Calculated properties

crystal, space group, case, method, result
ZrSnS₃, "Pnma, no. 62", for T = 300 K, r2SCAN+rVV10, lattice thermal conductivity 1.8 W m-1 K-1; lattice thermal conductivity κl in the absence of isotopic disorder 1.8 W m-1 K-1; lattice thermal conductivity at a grain size of 100 nm 1.3 W m-1 K-1; lattice heat diffusivity 1.1 mm²/s; volumetric specific heat at constant volume 1.59 MJ/(m³ K); heat-capacity-weighted anharmonic phonon linewidth as a percentage of frequency 3.1
Sr₂PbO₄, "Pbam, no. 55", for T = 300 K, DFT-r2SCAN, lattice thermal conductivity 7.0 W m-1 K-1; lattice thermal conductivity κl in the absence of isotopic disorder 7.0 W m-1 K-1; lattice thermal conductivity at a grain size of 100 nm 4.2 W m-1 K-1; lattice heat diffusivity 3.1 mm²/s; volumetric specific heat at constant volume 2.27 MJ/(m³ K); heat-capacity-weighted anharmonic phonon linewidth as a percentage of frequency 2.6
Ag₂Ga₂TeSe₃, "C2, no. 5", for T = 300 K, r2SCAN+rVV10, κL along a 0.63 W m-1 K-1; κ_lat (b axis) 0.63 W m-1 K-1; phonon thermal conductivity parallel to c 0.70 W m-1 K-1
Ca3Ta2O8, I41/a, at 600 K, DFT-r2SCAN, κL along a 1.5 W m-1 K-1; κ_lat (b axis) 1.5 W m-1 K-1; phonon thermal conductivity parallel to c 1.6 W m-1 K-1
NaNbS2, P63/mmc, at 300 K, DFT-r2SCAN, lattice thermal conductivity 14 W m-1 K-1; lattice thermal conductivity κl in the absence of isotopic disorder 14 W m-1 K-1; lattice thermal conductivity at a grain size of 100 nm 9.1 W m-1 K-1; lattice heat diffusivity 7.0 mm²/s; volumetric specific heat at constant volume 2.04 MJ/(m³ K); heat-capacity-weighted anharmonic phonon linewidth as a percentage of frequency 0.82
La₂ZrO₅, "Pnma, no. 62", for T = 300 K, DFT-r2SCAN, lattice thermal conductivity 1.9 W m-1 K-1; lattice thermal conductivity κl in the absence of isotopic disorder 1.9 W m-1 K-1; lattice thermal conductivity at a grain size of 100 nm 1.5 W m-1 K-1; lattice heat diffusivity 0.85 mm²/s; volumetric specific heat at constant volume 2.19 MJ/(m³ K); heat-capacity-weighted anharmonic phonon linewidth as a percentage of frequency 6.9
Sr₄CaTe₅, "I4/mmm, no. 139", for T = 300 K, r2SCAN+rVV10, lattice thermal conductivity 7.4 W m-1 K-1; lattice thermal conductivity κl in the absence of isotopic disorder 7.6 W m-1 K-1; lattice thermal conductivity at a grain size of 100 nm 4.8 W m-1 K-1; lattice heat diffusivity 6.6 mm²/s; volumetric specific heat at constant volume 1.12 MJ/(m³ K); heat-capacity-weighted anharmonic phonon linewidth as a percentage of frequency 1.2
PtCr₂O₆, "Pnnm, no. 58", for T = 300 K, r2SCAN+U, κL along a 18 W m-1 K-1; κ_lat (b axis) 36 W m-1 K-1; phonon thermal conductivity parallel to c 31 W m-1 K-1